First-principles data

We ran r²SCAN+rVV10 shifted to the HSE06 gap on Bi<sub>3</sub>PoCl<sub>7</sub> (P3m1) and found that its RI at 589 nm (polarization ⊥ c) is 2.52 and its RI at 589 nm (along c) is 2.45. When SrCsHF<sub>2</sub> (P4/mmm) is calculated with r²SCAN shifted to the HSE06 gap, the RI at 589 nm (polarization ⊥ c) is 1.59 and the RI at 589 nm (along c) is 1.58.